Computed values

r²SCAN run on Sc8C3OSe4 (R-3m) finished: imaginary dielectric function ε_2 (interband only) at 0.5 eV = 3.7, imaginary dielectric function ε_2 (interband only) at 0.75 eV = 1.2, imaginary dielectric function ε_2 (interband only) at 1 eV = 0.60, imaginary dielectric function ε_2 (interband only) at 1.25 eV = 0.62, imaginary dielectric function ε_2 (interband only) at 1.5 eV = 1.6, imaginary dielectric function ε_2 (interband only) at 2 eV = 5.3
r²SCAN run on tetragonal CaYCu2 (P4/mmm, #123) finished: imaginary dielectric function ε_2 (interband only) at 3 eV = 7.5, imaginary dielectric function ε_2 (interband only) at 5 eV = 5.1
r²SCAN run on cubic Pd5AuSe8 (F-43m, #216) finished: imaginary dielectric function ε_2 (interband only) at 3 eV = 9.9, imaginary dielectric function ε_2 (interband only) at 5 eV = 4.4
r²SCAN run on V4Ru5Ga (P4/mmm) finished: imaginary dielectric function ε_2 (interband only) at 3 eV = 32, imaginary dielectric function ε_2 (interband only) at 5 eV = 12
r²SCAN run on tetragonal Zr5Si3 (I4/mcm, #140) finished: imaginary dielectric function ε_2 (interband only) at 3 eV = 16, imaginary dielectric function ε_2 (interband only) at 5 eV = 12
r²SCAN run on Sr2ScPd7P3 (I-4m2) finished: imaginary dielectric function ε_2 (interband only) at 3 eV = 9.5, imaginary dielectric function ε_2 (interband only) at 5 eV = 5.4
r²SCAN run on tetragonal ThV2Si2C (P4/mmm, #123) finished: imaginary dielectric function ε_2 (interband only) at 0.5 eV = 67, imaginary dielectric function ε_2 (interband only) at 0.75 eV = 38, imaginary dielectric function ε_2 (interband only) at 1 eV = 35, imaginary dielectric function ε_2 (interband only) at 1.25 eV = 29, imaginary dielectric function ε_2 (interband only) at 1.5 eV = 24, imaginary dielectric function ε_2 (interband only) at 2 eV = 15
r²SCAN run on tetragonal Fe3Rh4 (I4/mmm, #139) finished: imaginary dielectric function ε_2 (interband only) at 0.5 eV = 46, imaginary dielectric function ε_2 (interband only) at 0.75 eV = 45, imaginary dielectric function ε_2 (interband only) at 1 eV = 49, imaginary dielectric function ε_2 (interband only) at 1.25 eV = 47, imaginary dielectric function ε_2 (interband only) at 1.5 eV = 42, imaginary dielectric function ε_2 (interband only) at 2 eV = 25
r²SCAN run on LaRuIn2 (Cmcm) finished: imaginary dielectric function ε_2 (interband only) at 0.5 eV = 18, imaginary dielectric function ε_2 (interband only) at 0.75 eV = 25, imaginary dielectric function ε_2 (interband only) at 1 eV = 24, imaginary dielectric function ε_2 (interband only) at 1.25 eV = 21, imaginary dielectric function ε_2 (interband only) at 1.5 eV = 15, imaginary dielectric function ε_2 (interband only) at 2 eV = 19
r²SCAN run on orthorhombic Mg2Pt3Au3 (Pmmm, #47) finished: imaginary dielectric function ε_2 (interband only) at 0.5 eV = 31, imaginary dielectric function ε_2 (interband only) at 0.75 eV = 28, imaginary dielectric function ε_2 (interband only) at 1 eV = 30, imaginary dielectric function ε_2 (interband only) at 1.25 eV = 36, imaginary dielectric function ε_2 (interband only) at 1.5 eV = 30, imaginary dielectric function ε_2 (interband only) at 2 eV = 25
r²SCAN run on BiInO2 (P63/mmc) finished: imaginary dielectric function ε_2 (interband only) at 3 eV = 3.4, imaginary dielectric function ε_2 (interband only) at 5 eV = 3.6
r²SCAN run on orthorhombic VWMo6 (Cmmm, #65) finished: imaginary dielectric function ε_2 (interband only) at 0.5 eV = 24, imaginary dielectric function ε_2 (interband only) at 0.75 eV = 22, imaginary dielectric function ε_2 (interband only) at 1 eV = 27, imaginary dielectric function ε_2 (interband only) at 1.25 eV = 31, imaginary dielectric function ε_2 (interband only) at 1.5 eV = 32, imaginary dielectric function ε_2 (interband only) at 2 eV = 27